DFT results

crystal & space group & system & method & remark & result \\
\hline
Ta$_2$NbW$_2$V$_4$ & C2/m & on the lattice of Ta2NbW2Mo4 & DFT (r2SCAN) & - & mean distance to the nearest neighbour 2.701 Å; mean distance from the V site to its first shell of neighbours 2.868 Å \\
Hg$_2$Cd$_5$S$_4$Se$_3$ & R3m & on the lattice of Hg2Zn5S4Se3 & hybrid DFT (HSE06) & - & mean distance to the nearest neighbour 2.445 Å; mean distance from the Cd site to its 4 nearest neighbours 2.461 Å \\
Cs$_3$LuF$_6$ & Fm$\bar{3}$m & on the lattice of Cs3ScF6 & hybrid DFT (HSE06) & - & mean distance to the nearest neighbour 2.447 Å; mean distance from the Lu site to its 6 nearest neighbours 2.121 Å \\
CoIrPt$_4$Al$_8$ & C2/m & -2.4% biaxial strain in the (010) plane, other dimensions held & DFT (r2SCAN) & - & mean distance to the nearest neighbour 2.469 Å; shortest distance from Co to its first shell of neighbours 2.506 Å; longest distance from Co to its first shell of neighbours 2.909 Å \\
Hf4Rh4Sb3As & P-43m & on the lattice of Ti4Rh4Sb3As & hybrid DFT (HSE06) & - & mean distance to the nearest neighbour 2.589 Å; mean distance from the Hf site to its 4 nearest neighbours 2.603 Å \\
CaMnRuGe$_2$ & I$\bar{4}$m2 & spins 120° spiral & DFT (PBEsol) & - & mean distance to the nearest neighbour 2.571 Å \\
LaAuAg & I4mm & on the lattice of HfAuAg & DFT (PBEsol) & - & mean distance to the nearest neighbour 2.804 Å; mean distance from the La site to its 10 nearest neighbours 2.900 Å \\
Zr3Pt4Ge4 & Immm & on the lattice of Zr3Ni4Ge4 & DFT (r2SCAN) & - & mean distance to the nearest neighbour 2.472 Å; mean distance from the Pt site to its 10 nearest neighbours 2.661 Å \\
TiMnPt$_2$ & P4/mmm & on the lattice of ZrMnPt2 & DFT (PBEsol) & doubtful & mean distance to the nearest neighbour 2.794 Å; mean distance from the Ti site to its 12 nearest neighbours 2.797 Å \\
CoRh$_3$Sb$_4$P$_4$ & P1 & on the lattice of CoRh3As4P4 & DFT (r2SCAN) & - & mean distance to the nearest neighbour 2.285 Å; mean distance from the Sb site to its 4 nearest neighbours 2.505 Å \\
WIrO$_4$ & Cmmm & +1% biaxial strain in the (100) plane, other dimensions held & DFT (r2SCAN) & - & mean distance to the nearest neighbour 1.980 Å; shortest distance from W to its first shell of neighbours 1.927 Å; longest distance from W to its first shell of neighbours 2.027 Å \\
L12 Pt3Sn & Pm-3m & +1.8% shear strain between [110] and [001] & DFT (r2SCAN) & - & mean distance to the nearest neighbour 2.828 Å; shortest distance from Pt to its first shell of neighbours 2.828 Å; longest distance from Pt to its first shell of neighbours 2.865 Å \\
Rb2SiH6 & Fm-3m & -3% biaxial strain in the (111) plane, other dimensions held & hybrid DFT (HSE06) & - & mean distance to the nearest neighbour 1.873 Å; shortest distance from Rb to its first shell of neighbours 2.825 Å; longest distance from Rb to its first shell of neighbours 2.886 Å \\
Ag5Pd3 & P2/m & on the lattice of Ag5Cu3 & DFT (r2SCAN) & - & mean distance to the nearest neighbour 2.703 Å; mean distance from the Pd site to its first shell of neighbours 2.758 Å \\
trimanganese dinitride & I4/mmm & +2% biaxial strain in the (001) plane, other dimensions held & DFT (PBEsol) & not the ground state; doubtful: a control may not isolate what it is meant to, or may not be quite as described & mean distance to the nearest neighbour 1.937 Å; shortest distance from Mn to its first shell of neighbours 1.886 Å; longest distance from Mn to its first shell of neighbours 2.022 Å \\
Al$_3$P$_2$Sb & Immm & on the lattice of Al3As2Sb & DFT (r2SCAN) & - & mean distance to the nearest neighbour 2.541 Å; mean distance from the P site to its 6 nearest neighbours 2.635 Å \\
Cs2SeS2 & Cmc21 & -3% uniaxial strain along [001], other dimensions held & hybrid DFT (HSE06) & - & mean distance to the nearest neighbour 2.741 Å; shortest distance from S to its first shell of neighbours 2.214 Å; longest distance from S to its first shell of neighbours 2.214 Å \\
CsMnOSe & P4/nmm & on the lattice of TlMnOSe & DFT (r2SCAN) & - & mean distance to the nearest neighbour 2.382 Å; mean distance from the Cs site to its 8 nearest neighbours 3.086 Å \\
greenockite (cadmium(II) sulfide) & - & +2% biaxial strain in the (10-10) plane, other dimensions held & DFT (PBEsol) & - & mean distance to the nearest neighbour 2.554 Å; shortest distance from Cd to its first shell of neighbours 2.554 Å; longest distance from Cd to its first shell of neighbours 2.568 Å \\
Ba$_2$PtNi$_3$ & R$\bar{3}$m & +2% uniaxial strain along [0001], other dimensions held & DFT (r2SCAN) & - & mean distance to the nearest neighbour 2.882 Å; shortest distance from Ba to its first shell of neighbours 3.194 Å; longest distance from Ba to its first shell of neighbours 3.342 Å \\
NaZnPbSb & F$\bar{4}$3m & on the lattice of NaHgPbSb & DFT (r2SCAN) & - & mean distance to the nearest neighbour 3.333 Å; mean distance from the Zn site to its 8 nearest neighbours 3.333 Å \\
VMn$_2$Si & P4/mmm & +3% biaxial strain in the (001) plane, other dimensions held & DFT (PBEsol) & - & mean distance to the nearest neighbour 2.476 Å; shortest distance from Mn to its first shell of neighbours 2.476 Å; longest distance from Mn to its first shell of neighbours 2.476 Å \\
HfZr$_2$VN$_4$ & Cm & +1.5% uniaxial strain along [100], other dimensions held & DFT (PBEsol) & - & mean distance to the nearest neighbour 2.204 Å; shortest distance from N to its first shell of neighbours 2.128 Å; longest distance from N to its first shell of neighbours 2.316 Å \\
Pd$_5$Cu$_4$ & I4/mmm & +2% biaxial strain in the (100) plane, other dimensions held & DFT (r2SCAN) & - & mean distance to the nearest neighbour 2.666 Å; shortest distance from Pd to its first shell of neighbours 2.659 Å; longest distance from Pd to its first shell of neighbours 2.865 Å \\